PBEsol+DMFT gives a (100)-oriented surface of MnKCl3 in #127 (3.4 Å film) (remark: not the ground state) a largest lasting moment of a d shell in the paramagnet of 4.862 μB and a largest instantaneous moment of a d shell of 4.876 μB.

vdW-DF3-opt2 gives AlSc5N6 in #65 (remark: doubtful: it includes the strain energy of another functional's geometry) a formation energy of -1.98 eV per atom.